DFT results

Q: What does r²SCAN+D3(BJ)+SOC give for the (100) TiVAs surface (space group P4/nmm) (7.1 Å film)?
A: The workfunction is 4.00 eV.

Q: What does PBEsol give for the (10$\bar{1}$1) Ir$_{3}$Co$_{2}$ surface (space group R$\bar{3}$m) (4.6 Å film)?
A: The workfunction is 5.14 eV.

Q: What does HSE06 give for the (10$\bar{1}$0) YNi$_{2}$In surface (space group P6$_{3}$/mmc) (3.8 Å film)?
A: The workfunction is 3.13 eV.

Task: estimate the r²SCAN result for the (100) surface of CoPtNi2 (space group I4/mmm) (5.4 Å film).
Answer: workfunction 4.90 eV

Q: What does SG4 give for the (001) NbRu$_{6}$Al$_{5}$ surface (space group Immm) (12.7 Å film)?
A: The workfunction is 4.67 eV.

Task: estimate the r²SCAN result for a (10$\bar{1}$0)-oriented film of MgSc$_{2}$B$_{6}$ (about 14 Å thick ({11-20} on the underlying hexagonal axes)).
Answer: workfunction 3.77 eV

Task: estimate the PBEsol result for the (001) AuAl surface (space group P4/nmm) (10.5 Å film).
Answer: workfunction 4.25 eV

Q: What does HSE06 give for the (100) Ir$_{2}$CoZn surface (space group I$\bar{4}$m2) (5.5 Å film)?
A: The workfunction is 4.93 eV.

Task: estimate the HSE12 result for the (010) surface of Y6C2PS3 (space group C2/m) (11.3 Å film).
Answer: workfunction 2.13 eV

Task: estimate the MS-PBEl result for the (110) Mg$_{5}$In$_{4}$Al surface (space group P4/mmm) (6.8 Å film).
Answer: workfunction 3.81 eV

Task: estimate the optPBE-vdW result for a (001)-oriented film of Pd$_{8}$Al (about 8 Å thick, with In for the outermost Al).
Answer: workfunction 5.19 eV

Task: estimate the LDA result for a (110)-oriented film of Sc$_{2}$RuIr (about 9 Å thick).
Answer: workfunction 4.41 eV

Task: estimate the r²SCAN result for the (100) TiTa$_{2}$Nb$_{2}$ surface (space group C2/m) (13.4 Å film).
Answer: workfunction 3.85 eV

Q: What does AM05 give for the (110) surface of La4PdAg3 (space group P4/mmm) (10.6 Å film)?
A: The workfunction is 2.01 eV.

Q: What does r²SCAN give for the (100) La$_{4}$BBrCl$_{4}$ surface (space group C2/m) (8.6 Å film)?
A: The workfunction is 2.76 eV.

Task: estimate the HSE06 result for the (001) Ta$_{5}$WMo$_{6}$ surface (space group Immm) (20.3 Å film).
Answer: workfunction 4.66 eV

Task: estimate the PBEsol result for the (11-20) surface of HfZrSbAs (space group P-6m2) (7.7 Å film).
Answer: workfunction 4.11 eV

Q: What does r²SCAN+SOC give for the (100) Mg$_{2}$Pd$_{5}$Al surface (space group Pbam) (8.1 Å film)?
A: The workfunction is 4.08 eV.

Q: What does r²SCAN+D3(BJ) give for the (001) Au$_{6}$Sn$_{2}$Bi surface (space group C2/c) (3.5 Å film)?
A: The workfunction is 4.45 eV.

Task: estimate the BEEF-vdW result for a sheet of Pd5SnSe2 (space group I4/mmm) (2 layers).
Answer: workfunction 5.17 eV

Task: estimate the HSE06 result for a (110)-oriented film of LaIn (about 14 Å thick).
Answer: workfunction 3.18 eV

Task: estimate the PBEsol result for the (10-10) surface of Sc3RuPt2 (space group P-3m1) (7.9 Å film).
Answer: workfunction 3.62 eV

Q: What does TM give for the (11$\bar{2}$0) BaZnGa surface (space group P6$_{3}$/mmc) (10.9 Å film)?
A: The workfunction is 2.82 eV.

Q: What does LDA give for the (110) surface of MgPd2Sb (space group Fm-3m) (6.8 Å film)?
A: The workfunction is 4.65 eV.